First-principles data

* HgBiP (P3m1): vdW-DF3-opt2 average DOS within approximately ±0.2 eV of the Fermi level 0.314 states/eV per atom